First-principles data

| Formula | Symmetry | System | Functional | Remark | Result | measured |
|---|---|---|---|---|---|---|
| B1 CdO | - | (0 0 1) facet, 11.9 Å film | PBE | - | surface energy 0.55 J/m2 | CdO (Fm-3m): mean surface energy = 0.5 J/m² (rough surface enthalpy from heat of dissolution of powder, heat of solution calorimetry) |
| PtSe2 | - | nanosheet | LDA | - | electron affinity 4.73 eV | - |
| Al2SeS | - | nanosheet | revPBE+D3(BJ) | doubtful | electron affinity 3.76 eV | - |
| Ta2O5 | Cmmm | (0 1 0) facet, 19.5 Å film | PBEsol | - | surface energy 0.75 J/m2 | - |
| GeBi2S2Te2 | R3m | - | LDA | - | bulk modulus 46 GPa | - |
| FePt | R-3m | - | PBEsol | - | density of states within about 0.2 eV of the Fermi level 0.768 states/eV per atom; mean Fermi velocity 4.408 10⁵ m/s; spin polarisation near the Fermi level -50.39 %; largest spin moment on one atom 2.842 μB | FePt (CuAuI type, P4/mmm): ordered moment = 2.8 μB (for Fe, 300 K, atomically ordered) |
| Al8P3As2Sb3 | P3m1 | neutral As-on-Sb antisite (site 1 of 3), 48-atom cell | PBE | - | mean outward shift of the defect site's first shell of neighbours -0.149 Å; largest shift of a host atom 0.156 Å | - |
| hP12-WB2 | P63/mmc | neutral B interstitial, 48-atom cell, B-rich | r²SCAN+rVV10 | doubtful: it includes the strain energy of another functional's geometry | formation energy 3.38 eV | - |
| rutile RuO2 | - | - | r²SCAN | - | density of states within about 0.4 eV of the Fermi level 0.574 states/eV per atom | - |
| hawleyite (CdS) | - | (1 1 0) facet, 12.4 Å film | WC | - | surface energy 0.48 J/m2 | - |
| SiC | Cmmm | neutral interstitial F, 28-atom cell, C-rich | LDA | doubtful: it includes the strain energy of another functional's geometry | formation energy -2.30 eV | - |
| AlNbO4 | Pbcn | (0 1 0) facet, 16.9 Å film | PBEsol | - | surface energy 1.19 J/m2 | - |
| SrYTiB2O7 | R3 | - | SevenNet-0 (machine-learned potential) | doubtful: the cell and its end members may not have kept one structure | energy of mixing from SrTi2B2O7 and SrY2B2O7 in the R32 structure -21.37 meV/atom | - |
| InGaAlN3 | Cm | Zn on the In site (site 2 of 2), 1 in 4 | PBE | - | lattice constant a 16.99 Å; lattice constant b 3.247 Å; lattice constant c 5.729 Å; mean distance from the doped site to its 4 nearest neighbours 2.030 Å; change in volume per atom -2.443 % | - |
| FeYAsS | P4/nmm | (1 0 0) facet, 8.9 Å film | PBE | - | density of states within about 0.2 eV of the Fermi level 0.444 states/eV per atom; spin polarisation near the Fermi level -35.19 %; largest spin moment on one atom 2.112 μB | - |
| Ga3PAsSb | P3m1 | (11-20) facet, 8.2 Å film | PBE | - | mean distance to the nearest neighbour 2.456 Å; distance between the film's outermost nuclei 7.302 Å; shortest distance between two atoms 2.345 Å | - |